DFT results

the reaction Ru(PhEt)(chd)(g) + 37/3 O3(g) → Ru(s) + 14 CO2(g) + 9 H2O(g), PhEt: ethylbenzene, chd: 1,3-cyclohexadiene
functional: optB88-vdW//rev-vdW-DF2
remark: this method missed its lab check, putting depositions too far uphill
ZPE-uncorrected reaction energy (electronic energies only): -93.66 eV
ΔG at 200 °C with each gas at 1 bar: -99.72 eV
ΔG at 300 °C with each gas at 1 bar: -101.09 eV
ΔG at 400 °C with each gas at 1 bar: -102.43 eV

the reaction IrCp(CO)2(g) + 15/7 AlH(CH3)2(g) → IrAl(s) + 8/7 AlCp(g) + 2 CO(g) + 25/7 CH4(g)
functional: optB88-vdW//rev-vdW-DF2
remark: this method missed its lab check, putting depositions too far uphill
ZPE-uncorrected reaction energy (electronic energies only): -2.68 eV
ΔG at 200 °C with each gas at 1 bar: -4.18 eV
ΔG at 300 °C with each gas at 1 bar: -4.51 eV
ΔG at 400 °C with each gas at 1 bar: -4.83 eV